Computed values

| Crystal | System | Method | Remark | Result |
|---|---|---|---|---|
| GaN (wurtzite), Sc content 50% of cation sites | (0001) film, +3% epitaxial strain, one Ga24Sc24N48 SQS supercell, single-domain state | r²SCAN | not checked against measurements | piezoelectric stress constant e33 4.03 C m⁻²; piezoelectric stress constant e31 -0.57 C m⁻²; piezoelectric stress constant e15 -0.04 C m⁻²; piezoelectric stress constant e31,f of a clamped thin film -4.50 C m⁻² |
| wurtzite AlN with Si on 6.25% of the cation sites and compensating vacancies on 2.08% of the cation sites | stress-free, one quasi-random Al44Si3N48 cell, single domain | GGA-PBEsol | not checked against measurements | piezoelectric stress constant e33 1.60 C m⁻²; piezoelectric stress constant e31 -0.62 C m⁻²; piezoelectric stress constant e15 -0.35 C m⁻²; piezoelectric stress constant e31,f of a clamped thin film -1.10 C m⁻² |
| wurtzite AlN with Sc on 33.3% of the cation sites, with the dopants filling adjacent basal planes in turn | stress-free, Al32Sc16N48 cell, single domain | LDA | - | piezoelectric stress constant e33 1.82 C m⁻²; piezoelectric stress constant e31 -0.58 C m⁻²; piezoelectric stress constant e15 -0.40 C m⁻²; piezoelectric stress constant e31,f of a clamped thin film -1.54 C m⁻² |
| AlN (wurtzite), Sc content 27.1% of cation sites | (0001) film, -1% epitaxial strain, one Al35Sc13N48 SQS supercell, single-domain state | r²SCAN | not checked against measurements | piezoelectric stress constant e33 1.86 C m⁻²; piezoelectric stress constant e31 -0.72 C m⁻²; piezoelectric stress constant e15 -0.32 C m⁻²; piezoelectric stress constant e31,f of a clamped thin film -1.61 C m⁻² |
| ZnO (wurtzite), Be content 33.3% of cation sites | unstressed single-domain crystal, disorder represented by a single Zn32Be16O48 quasirandom cell | LDA | not checked against measurements | piezoelectric stress constant e33 1.05 C m⁻²; piezoelectric stress constant e31 -0.60 C m⁻²; piezoelectric stress constant e15 -0.41 C m⁻²; piezoelectric stress constant e31,f of a clamped thin film -1.05 C m⁻² |
| ZnO (wurtzite), Be content 25% of cation sites | (0001) film, -3% epitaxial strain, one Zn36Be12O48 SQS supercell, single-domain state | r2SCAN+rVV10 | not checked against measurements; functionals disagree widely | piezoelectric stress constant e33 0.44 C m⁻² |
| polar orthorhombic (Pca21) Hf0.5Zr0.5O2 with Ge on 6.25% of the cation sites | film orientation (111), biaxial strain +2%, alloy model: one Hf15Zr15Ge2O64 SQS, domain state: single, tensor axes: 1 = long axis, 3 = P direction from the fluorite reference | r2SCAN+rVV10 | not checked against measurements; functionals disagree widely | piezoelectric stress constant e33 -2.32 C m⁻² |
| AlN (wurtzite), Sc content 8.33% of cation sites | (0001) film, -2% epitaxial strain, one Al44Sc4N48 SQS supercell, single-domain state | r2SCAN+rVV10 | not checked against measurements | piezoelectric stress constant e33 1.31 C m⁻²; piezoelectric stress constant e31 -0.74 C m⁻²; piezoelectric stress constant e15 -0.45 C m⁻²; piezoelectric stress constant e31,f of a clamped thin film -1.15 C m⁻² |
| HfO2 (polar orthorhombic Pca2₁) doped with Sr on 6.25% of the cation sublattice and charge-balanced by vacancies on 3.12% of O sites | film orientation (001), biaxial strain +2%, alloy model: one Hf30Sr2O62 SQS, domain state: single, tensor axes: 1 = long axis, 3 = P direction from the fluorite reference | r²SCAN | not checked against measurements | piezoelectric stress constant e33 -2.07 C m⁻²; piezoelectric stress constant e31 -3.48 C m⁻²; piezoelectric stress constant e32 -2.33 C m⁻²; piezoelectric stress constant e15 -0.97 C m⁻²; piezoelectric stress constant e24 0.13 C m⁻² |
| Ca-doped wurtzite GaN with 6.25% cation substitution and compensating N vacancies on 2.08% of N sites | unstressed single-domain crystal, disorder represented by a single Ga45Ca3N47 quasirandom cell | GGA-PBEsol | not checked against measurements | piezoelectric stress constant e33 1.03 C m⁻²; piezoelectric stress constant e31 -0.40 C m⁻²; piezoelectric stress constant e15 -0.30 C m⁻²; piezoelectric stress constant e31,f of a clamped thin film -0.69 C m⁻² |
| (Mg, Zr)-codoped w-GaN with Mg on 4.17% and Zr on 4.17% of cation sites | unstressed single-domain crystal, disorder represented by a single Ga44Mg2Zr2N48 quasirandom cell | LDA | not checked against measurements | piezoelectric stress constant e33 1.00 C m⁻²; piezoelectric stress constant e31 -0.49 C m⁻²; piezoelectric stress constant e15 -0.33 C m⁻²; piezoelectric stress constant e31,f of a clamped thin film -0.79 C m⁻² |
| Hf0.5Zr0.5O2 (polar orthorhombic Pca2₁) doped with La on 6.25% of the cation sublattice and charge-balanced by vacancies on 1.56% of O sites | film orientation (001), biaxial strain +1%, alloy model: one Hf15Zr15La2O63 SQS, domain state: single, tensor axes: 1 = long axis, 3 = P direction from the fluorite reference | LDA | not checked against measurements | piezoelectric stress constant e33 -1.88 C m⁻²; piezoelectric stress constant e31 -1.59 C m⁻²; piezoelectric stress constant e32 -1.62 C m⁻²; piezoelectric stress constant e15 -0.31 C m⁻²; piezoelectric stress constant e24 0.61 C m⁻² |
| ZrO2 (polar orthorhombic Pca2₁) doped with Ba on 3.12% of the cation sublattice and charge-balanced by vacancies on 1.56% of O sites | film orientation (001), biaxial strain +2%, alloy model: one Zr31BaO63 SQS, domain state: single, tensor axes: 1 = long axis, 3 = P direction from the fluorite reference | LDA | not checked against measurements | piezoelectric stress constant e33 -2.26 C m⁻²; piezoelectric stress constant e31 -2.19 C m⁻²; piezoelectric stress constant e32 -2.12 C m⁻²; piezoelectric stress constant e15 -0.44 C m⁻²; piezoelectric stress constant e24 0.55 C m⁻² |
| polar orthorhombic (Pca21) ZrO2 with Ti on 12.5% of the cation sites | (001) film at +2% biaxial strain, one quasi-random Zr28Ti4O64 cell, single domain, axis 1 the long one and 3 along the polarization as counted from fluorite | r2SCAN+rVV10 | not checked against measurements; the polar phase is strongly distorted | piezoelectric stress constant e33 -3.74 C m⁻²; piezoelectric stress constant e31 -5.49 C m⁻²; piezoelectric stress constant e32 -4.11 C m⁻²; piezoelectric stress constant e15 -0.52 C m⁻²; piezoelectric stress constant e24 0.50 C m⁻² |
| (Li, Ga)-codoped w-ZnO with Li on 8.33% and Ga on 8.33% of cation sites | unstressed single-domain crystal, disorder represented by a single Zn40Li4Ga4O48 quasirandom cell | LDA | not checked against measurements | piezoelectric stress constant e33 1.31 C m⁻²; piezoelectric stress constant e31 -0.69 C m⁻²; piezoelectric stress constant e15 -0.51 C m⁻²; piezoelectric stress constant e31,f of a clamped thin film -1.37 C m⁻² |
| HfO2 (polar orthorhombic, No. 29) doped with La and Nb on 6.25% and 6.25% of the cation sites respectively | film orientation (001), biaxial strain -2%, alloy model: one Hf28La2Nb2O64 SQS, domain state: single, tensor axes: 1 = long axis, 3 = P direction from the fluorite reference | LDA | not checked against measurements | piezoelectric stress constant e33 -1.11 C m⁻²; piezoelectric stress constant e31 -0.84 C m⁻²; piezoelectric stress constant e32 -1.31 C m⁻²; piezoelectric stress constant e15 0.03 C m⁻²; piezoelectric stress constant e24 0.97 C m⁻² |
| polar orthorhombic (Pca21) Hf0.5Zr0.5O2 with Sc on 6.25% of the cation sites and compensating vacancies on 1.56% of the O sites | (001) film at -2% biaxial strain, one quasi-random Hf15Zr15Sc2O63 cell, single domain, axis 1 the long one and 3 along the polarization as counted from fluorite | GGA-PBEsol | not checked against measurements; functionals disagree widely | piezoelectric stress constant e33 -0.64 C m⁻² |
| Al0.67Sc0.33N (wurtzite), B content 8.33% of cation sites | (0001) film, -3% epitaxial strain, one Al28Sc16B4N48 SQS supercell, single-domain state | GGA-PBEsol | not checked against measurements | piezoelectric stress constant e33 1.53 C m⁻²; piezoelectric stress constant e31 -0.72 C m⁻²; piezoelectric stress constant e15 -0.45 C m⁻²; piezoelectric stress constant e31,f of a clamped thin film -1.55 C m⁻² |
| wurtzite Al0.75Sc0.25N doped with Hf (6.25% of cation sites), charge-compensated by cation vacancies (2.08% of cation sites) | (0001) film, 0% epitaxial strain, one Al32Sc12Hf3N48 SQS supercell, single-domain state | r²SCAN | not checked against measurements | piezoelectric stress constant e33 2.67 C m⁻²; piezoelectric stress constant e31 -0.65 C m⁻²; piezoelectric stress constant e15 -0.20 C m⁻²; piezoelectric stress constant e31,f of a clamped thin film -2.16 C m⁻² |
| AlN (wurtzite), Gd content 4.17% of cation sites | unstressed single-domain crystal, disorder represented by a single Al46Gd2N48 quasirandom cell | LDA | not checked against measurements | piezoelectric stress constant e33 1.69 C m⁻²; piezoelectric stress constant e31 -0.67 C m⁻²; piezoelectric stress constant e15 -0.39 C m⁻²; piezoelectric stress constant e31,f of a clamped thin film -1.24 C m⁻² |
| (Mg, Ge)-codoped w-AlN with Mg on 16.7% and Ge on 16.7% of cation sites | unstressed single-domain crystal, disorder represented by a single Al32Mg8Ge8N48 quasirandom cell | GGA-PBEsol | not checked against measurements | piezoelectric stress constant e33 1.38 C m⁻²; piezoelectric stress constant e31 -0.59 C m⁻²; piezoelectric stress constant e15 -0.35 C m⁻²; piezoelectric stress constant e31,f of a clamped thin film -1.01 C m⁻² |
| AlN (wurtzite), Sc content 25% of cation sites | (0001) film, -1% epitaxial strain, one Al36Sc12N48 SQS supercell, single-domain state | GGA-PBEsol | not checked against measurements | piezoelectric stress constant e33 2.03 C m⁻²; piezoelectric stress constant e31 -0.77 C m⁻²; piezoelectric stress constant e15 -0.35 C m⁻²; piezoelectric stress constant e31,f of a clamped thin film -1.82 C m⁻² |
| (Li, B)-codoped w-ZnO with Li on 16.7% and B on 16.7% of cation sites | unstressed single-domain crystal, disorder represented by a single Zn32Li8B8O48 quasirandom cell | LDA | not checked against measurements | piezoelectric stress constant e33 1.20 C m⁻²; piezoelectric stress constant e31 -0.52 C m⁻²; piezoelectric stress constant e15 -0.39 C m⁻²; piezoelectric stress constant e31,f of a clamped thin film -1.15 C m⁻² |
| (Mg, Hf)-codoped w-GaN with Mg on 16.7% and Hf on 16.7% of cation sites | (0001) film, -2% epitaxial strain, one Ga32Mg8Hf8N48 SQS supercell, single-domain state | LDA | not checked against measurements | piezoelectric stress constant e33 1.12 C m⁻²; piezoelectric stress constant e31 -0.65 C m⁻²; piezoelectric stress constant e15 -0.42 C m⁻²; piezoelectric stress constant e31,f of a clamped thin film -1.10 C m⁻² |